{"formula": "Ga3In2O6N", "sg": "#156", "xc": "DFT-HSE06", "calculated least direct gap [eV]": 1.90, "calculated band gap with spin-orbit coupling [eV]": 1.89}
{"formula": "LiTaWO6", "sg": "R3", "xc": "DFT-HSE06", "calculated least direct gap [eV]": 4.47, "calculated band gap with spin-orbit coupling [eV]": 4.29}
{"formula": "InMoS3", "sg": "P312", "xc": "DFT-HSE06", "calculated least direct gap [eV]": 1.63}
{"formula": "Al2Ca3Si3S12", "sg": "#230", "xc": "DFT-HSE06", "calculated least direct gap [eV]": 2.58}
{"formula": "GeB2As4O11", "sg": "#5", "xc": "DFT-HSE06", "calculated least direct gap [eV]": 4.90, "calculated band gap with spin-orbit coupling [eV]": 4.89, "density [g/cm³]": 2.10, "energy above competing phases [meV/atom]": 32}
{"formula": "AlMg2AgTe4", "sg": "#31", "xc": "HSE06+D3", "calculated least direct gap [eV]": 2.88, "density [g/cm³]": 4.70, "energy above competing phases [meV/atom]": 42}
{"formula": "BiCuSn3Se5", "sg": "P3m1", "xc": "DFT-HSE06", "calculated least direct gap [eV]": 0.11}
{"formula": "BiSbTe2Se2", "sg": "#8", "xc": "DFT-HSE06", "calculated least direct gap [eV]": 0.98}
{"formula": "ullmannite-type IrSbSe", "sg": "#198", "xc": "DFT-HSE06", "calculated least direct gap [eV]": 2.06}
{"formula": "Cd3MgBa2As4", "sg": "#115", "xc": "HSE06+D3", "calculated least direct gap [eV]": 0.48, "calculated band gap with spin-orbit coupling [eV]": 0.45, "density [g/cm³]": 6.29, "energy above competing phases [meV/atom]": 38}
{"formula": "KGaC2N4", "sg": "#140", "xc": "DFT-HSE06", "calculated least direct gap [eV]": 4.54}
{"formula": "MnAs2", "sg": "I212121", "xc": "DFT-HSE06", "calculated least direct gap [eV]": 1.29, "calculated band gap with spin-orbit coupling [eV]": 1.25}
{"formula": "Sn2Cd2CaBaP4", "sg": "#160", "xc": "DFT-HSE06", "calculated least direct gap [eV]": 0.46}
{"formula": "Sn2NaCsSb2", "sg": "#6", "xc": "DFT-HSE06", "calculated least direct gap [eV]": 1.24}
{"formula": "HfBaTl2Te4", "sg": "#121", "xc": "HSEsol", "calculated least direct gap [eV]": 1.73, "calculated band gap with spin-orbit coupling [eV]": 1.53, "density [g/cm³]": 7.24, "energy above competing phases [meV/atom]": 96}
{"formula": "SnIn2HgMg2Ge2P8", "sg": "#81", "xc": "DFT-r2SCAN", "calculated least direct gap [eV]": 1.31, "calculated band gap with spin-orbit coupling [eV]": 1.28}